Crystal; Space group; System; Theory; Average isomer shift relative to the SmPd3 source [mm/s]
PtGdGe2; Immm; 155Gd nuclear gamma resonance (NGR) spectrum; r²SCAN; 0.63
CsGdC2O6; P-1; 155Gd nuclear gamma resonance (NGR) spectrum; r²SCAN; 0.61
Co4Gd8Ba5O21; I4/m; 155Gd nuclear gamma resonance (NGR) spectrum; r²SCAN; 0.51
Cu4Gd3Ge4; Immm; 155Gd nuclear gamma resonance (NGR) spectrum; r²SCAN; 0.51